First-principles data

Task: estimate the r2SCAN, quasi-harmonic to first order result for MgBeSi2As4 (space group I-4, no. 82).
Answer: direction-averaged linear expansion coefficient αL(300 K) computed with the r2SCAN functional 5.6 ppm/°C, average linear thermal expansion coefficient from 300 to 1000 K calculated with r2SCAN 6.7 ppm/°C, average Grüneisen parameter at 300 K (r2SCAN) 0.72, thermal pressure coefficient αK_T at 300 K calculated with r²SCAN 1.21 MPa/K, αa (300 K, r2SCAN) 6.5 ppm/°C and linear thermal expansion coefficient along the b axis at 300 K (r2SCAN) 6.5 ppm/°C